First-principles data

| Crystal | Symmetry | Method | Bulk modulus [GPa] |
|---|---|---|---|
| Pt6HfMg5 | Cmmm, no. 65 | DFT-r2SCAN | 143 |
| Cu2MgLa2 | P4/mbm, no. 127 | DFT-r2SCAN | 52 |
| SnCd2SiP4 | I-4, no. 82 | r²SCAN+rVV10 | 76 |
| Ca4In2N | I41/amd | DFT-r2SCAN | 48 |